[revTPSS] SiGeC2, 2D sheet: ionization energy = 5.0 eV
[MACE-MPA-0 (machine-learned potential)] Si (space group C2/m), neutral Si vacancy (site 4 of 4), 48-atom cell, from the pure elements: E_f = 2.3 eV